Computed values

With RPBE, we obtain for the exchange of a solute Pt atom with a neighboring Mo vacancy in Mo (space group Im3̄m, No. 229) (2.73 Å jump with fractional vector 0.5, 0.5, 0.5) (remark: not checked against measurements) a migration barrier of 0.76 eV.

With PBEsol, we obtain for the vacancy-mediated Ni self-diffusion jump in Ni₅Al₃ (space group Cmmm, No. 65) (2.64 Å jump with fractional vector 0.03, -0.25, 0.5, from the 4e Ni site to the 4h Ni site, with the a axis shorter than b) (remark: not checked against measurements) a migration barrier of 1.98 eV and a saddle-point energy relative to the final state of the forward jump of 1.81 eV.

Calculations on the exchange of a solute Ir atom with a neighboring Cu vacancy in Cu (space group Fm3̄m, No. 225) (2.53 Å jump with fractional vector 0, 0.5, 0.5) with RPBE (remark: not checked against measurements) yield a migration barrier of 1.24 eV.

With r2SCAN, we obtain for the exchange of a solute Sb atom with a neighboring Rh vacancy in Rh (space group Fm3̄m, No. 225) (2.69 Å jump with fractional vector 0, 0.5, 0.5) (remark: not checked against measurements) a migration barrier of 0.88 eV.